Simulation summary

With DFT-r2SCAN, we obtain for ordered PbHf<sub>0.5</sub>Zr<sub>2.5</sub>O<sub>7</sub> (Pm) a formation energy of -3.3 eV per atom. Calculations on Bi incorporated on the Hf sublattice in CsRbAg<sub>2</sub>HfSe<sub>4</sub> (P2) (1-in-4 replacement) with DFT-HSE06 (remark: doubtful: it includes the strain energy of another functional's geometry) yield a substitution energy of 5.2 eV. With evGW@r²SCAN, we obtain for Ba5SrTa2N6 (Amm2) a calculated band gap of 1.4 eV. With AM05, we obtain for Ta<sub>3</sub>V<sub>3</sub>CrGa (R3) a density of states within about 0.4 eV of the Fermi level of 1.032 states/eV per atom. With DFT-HSE06, we obtain for a (110)-oriented slab of RhZn (about 10 Å thick, with silver in place of the outermost rhodium) a density of states within about 0.2 eV of the Fermi level of 0.334 states/eV per atom. With DFT-PBEsol, we obtain for Na incorporated on the La sublattice (site 1 of 2) in cubic La<sub>2</sub>O<sub>3</sub> (Ia-3) (1-in-16 replacement) a lattice constant a of 11.27 Å, a mean distance from the doped site to its 6 nearest neighbours of 2.585 Å and a change in volume per atom of -0.194 %. Calculations on Cr incorporated on the Mn sublattice in MnCoO<sub>4</sub> (Imma) (1-in-4 replacement) with DFT-HSE06 yield a net spin moment of the cell of 15 μB and a largest spin moment on one atom of 3.011 μB. With DFT-r2SCAN, we obtain for BaSr3S2H4 (Cm) a bulk modulus of 41 GPa.